amorphous-phase InGaZnO4, O atom (bonded to 2 Ga and 1 Zn; 3.86 Å from the defect) at an O vacancy (charge +2; the missing O was bonded to 2 In and 1 Zn; nearest metals In at 2.2 Å, Ga at 2.4 Å, Zn at 2.7 Å, Ga at 3.0 Å and In at 3.0 Å) / r2SCAN (remark: such values missed their lab check; a learned potential made the glass) / ¹⁷O QCC (C_Q) -3.85 MHz / EFG tensor asymmetry 0.81